DFT results

PBE0-D3(BJ)/SMD//B3LYP-D4 predicts that the NH₃-assisted H₂O₂ oxidation of the Si-Si bond of the Si model cluster SiF₃-SiH₃ in aqueous solution (3 explicit H2O added, c(etchant) = 1 mol/L, etchant parts already associated, alternative path other than the lowest, multistep oxidation) (remark: this method missed its lab check) has a Gibbs energy barrier at 25 °C (largest rise from the reactants or any minimum reached first) of 39.1 kJ/mol.